First-principles data

Al substituting for Mo at the coincidence interface of tetragonal MoSi2(110) with N-terminated WC-type TaN(0001), substituting for Mo on the interface plane, one solute atom per 0.71 nm², matched at 4:9 surface cells, rotated by 0.1°, TaN strained by 2.8% and 2.5% | r2SCAN meta-GGA (remark: not checked against measurements; an idealized interface, with no sites tried inside the TaN; a lower, rearranged form isn't counted; may not be fully relaxed) | segregation energy from a substitutional site in bulk MoSi2 (negative if bound) -4.15 eV
O at an interstitial site in amorphous In-Ga oxide (In:Ga = 2:1 at. ratio), at a site where it rests at charge 0 as a peroxide ion, with O bonded to Ga at 2.14 Å, In at 2.24 Å, In at 2.44 Å, and O bonded to Ga at 2.05 Å, In at 2.23 Å, In at 2.40 Å, In at 2.63 Å, Fermi level at the conduction band minimum, against ½O2 | HSE06 (relaxed in HSE06) (remark: a learned potential made the glass; not checked against measurements, and a related check on crystals missed; one site in one model; a lower form of another sort isn't counted) | formation energy (charge -1) 0.16 eV
attack of OH⁻, accompanied by N(CH3)4⁺, that cleaves the Ge–Si bond of GeH(SiH3)(OH)-SiH3 (a molecular model of SiGe) in water, 3 further explicit waters, etchant at 1 mol/L, its parts already together, direct path with no adduct | ωB97M-V/SMD//B3LYP-D4 (remark: this method missed its lab check; ωB97M-V's barriers for Ge and SiGe are far above those from measured etch rates) | gas-phase electronic part of the Gibbs energy barrier at 25 °C -26.4 kJ/mol | continuum solvation part of the Gibbs energy barrier at 25 °C 56.8 kJ/mol | zero-point part of the Gibbs energy barrier at 25 °C -4.0 kJ/mol | thermal enthalpy part of the Gibbs energy barrier at 25 °C 0.8 kJ/mol | entropic (-TΔS) part of the Gibbs energy barrier at 25 °C 53.4 kJ/mol
PH3 adsorbed on H-terminated Ge(110), with one H on each top Ge atom, coverage 0.74 per nm², intact | RPBE-D3//r²SCAN+rVV10 (remark: not checked against measurements) | adsorption energy (negative if bound) -0.16 eV
perovskite SrHfO3 with 2 Na for Sr and 1 O vacancy in 8 formula units, lowest arrangement found, stress-free, space group Pm, pseudocubic axes a ≤ b ≤ c, single domain at 0 K and fixed strain | r²SCAN+rVV10 with PBEsol's Born charges and ε∞ (remark: not checked against measurements) | permittivity between fields of ±1 MV/cm (along c) 25.5 | polarization induced by 1 MV/cm (along c) 2.17 μC/cm² | energy density stored at 1 MV/cm (along c) 1.08 J/cm³
the gas-phase dissociation ZrH(iPr)3⁺ (rearranged) → ZrH(iPr)2⁺ (rearranged) + iPr | ωB97M-V//ωB97X-D3(BJ) (remark: not checked against measurements) | dissociation energy at 0 K 1.04 eV
monoclinic ZrO2, point defect Se_{O}, on the O site with 3 Zr neighbours at a mean 2.09 Å, net spin 1 μB at charge +1 and 0 μB at charge 0 | HSE06 + one-dimensional multiphonon theory (remark: it has rearranged away from the named sites; one charge is never the lowest (negative U); the host also self-traps holes; from an extrapolated curve; such values missed their lab check badly, and real capture can be far faster) | direct multiphonon capture cross-section at 300 K (hole capture at charge 0) 8.6e-20 cm² | direct multiphonon capture cross-section at 150 K (hole capture at charge 0) 4.1e-20 cm² | direct multiphonon capture cross-section at 450 K (hole capture at charge 0) 2.2e-19 cm² | direct multiphonon capture coefficient at 300 K (hole capture at charge 0) 5.5e-13 cm³/s | activation energy of the capture cross-section near 300 K (hole capture at charge 0) 0.05 eV
freestanding (-111)-oriented monoclinic ZrO2 (P21/c) thin film with a thickness of 6 cation layers, with 2 H2O taken up on each face, doped with 1 Si for Zr per 44 Å² cell, dopants in the second cation layer | r²SCAN on r²SCAN+rVV10 geometries (remark: not checked against measurements) | solution energy (taking up α-cristobalite and giving off monoclinic ZrO2) 1.643 eV per Si